Simulation summary

Crystal; Space group; System; Theory; Remark; Result
reaction Ir(EtCp)(chd)* → Ir(cyclo[CH2CHCHCHCHCH])(EtCp)* + H* on Ir(211) precovered with 7.7 CO per nm²; -; 1.82 nm² cell, chd: 1,3-cyclohexadiene; RPBE//rev-vdW-DF2; the clean surface's value is doubtful; difference in gas-referenced transition-state energy between the covered and clean surfaces (covered − clean) 5.20 eV
hexagonal wurtzite-phase CdS, space group P6₃mc (No. 186), with Ga on 6.25% of the Cd sites (1.2×10^21 cm^-3); -; periodic array of neutral dopants, at the undoped r2SCAN+rVV10 lattice, no spin-orbit coupling; LAK on r2SCAN geometries; not checked against measurements; "Fermi energy referenced to the CBM (RBA, dopant-free host, same electron density) 1.285 eV; Fermi-level density of states N(EF) for the same number of electrons in rigid host bands 2.3e+21 per eV per cm³"
bare α-Al2O3 (0001) substrate; -; "Cl atom (bonded to Nb; Cl-Nb 2.37 Å) of intact adsorbed NbCl5, coverage 0.73 per nm²"; r2SCAN on r2SCAN+rVV10 geometries; at best metastable, as a reacted form is lower; Cl Bader charge (ground state) -0.47 e
Al–F bond cleavage in Al(CH3CH(CH2)CH3)F* to give Al(CH3CH(CH2)CH3)* and F* on Al-terminated NiAl(100); -; -; RPBE//rev-vdW-DF2; this method puts whole depositions too far uphill; ΔrE for separately adsorbed species -0.55 eV
ZrCp(NMe2)3 adsorbed on fluorinated β-Ga2O3(010), with 2.9 terminal F and 8.7 bridging F per nm²; -; coverage 0.73 per nm², intact; RPBE-D3//r2SCAN+rVV10; "not checked against measurements; the surface is metastable, as it has a lower form; a bond of the surface opens"; adsorption energy (negative if bound) -2.61 eV
the reaction HCOOH* → CHOH* + O* on Mo(321) precovered with 9.0 CO per nm²; -; 1.11 nm² cell; optB88-vdW//rev-vdW-DF2; "the same calculation in rev-vdW-DF2 missed its lab check on clean surfaces' barriers; the surface itself rearranges; the layer has a lower arrangement that the search missed; the barrier may be too high, as the path starts above the reactants' lowest state; the layer rearranges into a higher form than its reference, and a lower one may exist; the search may have missed a lower arrangement of the layer"; activation energy from the adsorbed reactant 0.34 eV
surface obtained by adding 2.8 S atoms per nm² to bare Cu(110); -; recoil ejection of S from the surface, kick along the outward normal to the S atom, which has 5 S-Cu bonds to the surface and is outermost, 0.72 nm² cell at 0 K; r2SCAN molecular dynamics; "this method missed its lab check on differences between elements' cohesive energies; from the kinematics of one elastic head-on hit from behind, so not a sputtering threshold"; "kinematic minimum of the He ion energy for producing the threshold recoil 13.8 eV; kinematic minimum of the Ne ion energy for producing the threshold recoil 5.75 eV; kinematic minimum of the Ar ion energy for producing the threshold recoil 5.51 eV; kinematic minimum of the Kr ion energy for producing the threshold recoil 6.81 eV; kinematic minimum of the Xe ion energy for producing the threshold recoil 8.63 eV; lowest primary electron energy able to impart the threshold recoil 74.2 keV"
excess Sb atom in non-crystalline Ti47N33O20; -; relaxed from the largest voids, mean over sites; r²SCAN; a learned potential made the glass; "Bader charge of Sb at the transition state of the easiest hop -0.95 e; volume enclosed by the zero-flux surfaces around Sb at the lowest-barrier hop's saddle point 31.4 Å^3; local moment on the Sb atom at the top of the lowest migration barrier 0 μB; shortest interatomic distance to Sb at the saddle point of the minimum-barrier jump 2.57 Å"
bare Si0.5Ge0.5(100), with buckled dimers (p(2×2)); -; one impact of a neutral 35 eV Ar atom, incident along the normal, aimed at a point 0.1 Å from the middle of the widest gap between the top atoms, on a line that passes 0.51 Å from Ge 2.9 Å below the top and 1.52 Å from Ge 4.3 Å below the top, slab at 0 K, depths below the host's highest atom, negative above it; r2SCAN molecular dynamics; one trajectory, not a mean; "E_kin,slab(t = 1 fs) 0.00 eV; E_kin,slab(t = 6 fs) 0.00 eV; E_kin,slab(t = 11 fs) 0.00 eV; E_kin,slab(t = 16 fs) 0.01 eV; E_kin,slab(t = 21.2 fs) 0.05 eV; E_kin,slab(t = 26.8 fs) 0.46 eV"
amorphous GaZnO_x (Ga/Zn = 1/2); -; "O atom (bonded to 1 Ga and 2 Zn; 2.66 Å from the defect) at an O vacancy holding one H (charge +1; as H on metal; the missing O was bonded to 2 Ga and 1 Zn; nearest metals Ga at 2.1 Å, Zn at 2.3 Å, Ga at 2.4 Å, Ga at 3.0 Å and Zn at 3.2 Å)"; r²SCAN; "not checked against measurements; a learned potential made the glass; includes a lasting rearrangement of the glass; without the cell's charged background, about 0.2 eV higher per unit of positive charge; with the core hole its sign may differ"; "initial-state chemical shift of the O 1s binding energy from its mean in the defect-free film -0.36 eV; initial-state contribution to the O 1s binding energy shift, referenced to the same atom with no defect present -0.07 eV"
AlN(10-10) with 1 ML of OH on Al and 1 ML of H on N (1 ML = one per top-layer atom of that element); -; "C atom (in C2H6In; bonded to 3 H and In; one of 2 alike) of the adsorbed product of the step O-H* + InMe3 → O-InMe2* + CH4, coverage 1.08 per nm²"; r2SCAN ΔSCF on r2SCAN+rVV10 geometries; "not checked against measurements; the surface is metastable, as it has a lower form; the product may have lower forms"; "C 1s core-level shift relative to C bonded to 3 H and In in gas-phase InMe3 -0.80 eV; C 1s ΔEi, initial-state part, relative to C bonded to 3 H and In in gaseous TMIn 0.14 eV; final-state effect in the C 1s core-level binding energy shift with respect to C coordinated to 3 H and In in gas-phase TMIn -0.94 eV"
NbSi2; P6_222; vacancy-assisted ruthenium migration, on Nb's site, paired with a vacancy of Nb; RPBE on r2SCAN geometries; "not checked against measurements; an upper bound; activation energies built on it missed their lab check"; "migration energy along [001] 4.87 eV; upper-bound activation energy for migration in three dimensions 5.21 eV; highest saddle-point energy for solute jumps, relative to the most stable solute–vacancy pair 4.01 eV"
gaseous SO2I2; -; name: diiododioxosulfur; binary-encounter-Bethe (BEB) theory on G0W0 levels//ωB97X-D3(BJ); not checked against measurements; "total electron-impact ionization cross section at 100 eV 15.0 Å²; total electron-impact ionization cross section at 200 eV 11.6 Å²; total electron-impact ionization cross section at 500 eV 6.72 Å²; total electron-impact ionization cross section at 1000 eV 4.05 Å²"
amorphous InGaO_x (In/Ga = 1/5); -; "Ga atom (bonded to 5 O; 3.98 Å from the defect) at an O vacancy (charge +2; the missing O was bonded to 1 In and 2 Ga; nearest metals Ga at 2.2 Å, Ga at 2.4 Å, Ga at 2.8 Å, Ga at 2.8 Å and In at 2.9 Å)"; r²SCAN; "not checked against measurements; a learned potential made the glass; without the cell's charged background, about 0.2 eV higher per unit of positive charge; with the core hole its sign may differ"; "initial-state chemical shift of the Ga 1s binding energy from its mean in the defect-free film 0.02 eV; initial-state contribution to the Ga 1s binding energy shift, referenced to the same atom with no defect present 0.16 eV"
reaction Ru(EtCp)(dmpd)* → Ru(CH3C(CH2)CHC(CH2)CH2)(EtCp)* + H* on Ru(10-15) precovered with 1.2 (EtCp) per nm²; -; 1.69 nm² cell, dmpd: 2,4-dimethylpentadienyl; harmonic transition-state theory on optB88-vdW//rev-vdW-DF2; "the same calculation in rev-vdW-DF2 missed its lab check on clean surfaces' barriers; may be too fast, as any rise to the separated fragments isn't counted"; "log10 of the forward rate constant in s⁻¹ at 200 °C 5.6; log10 of the forward rate constant in s⁻¹ at 300 °C 6.9; log10 of the forward rate constant in s⁻¹ at 400 °C 7.8; common logarithm of the reaction probability per surface collision from the gas phase at 300 °C, layer blocking not included 0.0"
a-InGaZnO (In:Ga:Zn = 1:1:4); -; "Zn atom (with a share of the trapped electrons; neighbours O at 2.01, 2.05 and 2.08 Å; nearest metal Zn at 2.44 Å; 4.5 Å from the defect) at interstitial H (charge -1; as a hydroxyl; nearest metals Zn at 2.3 Å, Zn at 2.5 Å, Zn at 2.5 Å, Zn at 2.6 Å and Zn at 2.9 Å)"; LAK ΔSCF on r2SCAN geometries; "not checked against measurements; a learned potential made the glass; metals trap two of the electrons, and in HSE06 such forms are almost never as stable as charge +1; includes a lasting rearrangement of the glass; without the cell's charged background, about 0.2 eV higher per unit of positive charge"; ΔBE(Zn 2p) relative to the Zn mean in the defect-free film 0.09 eV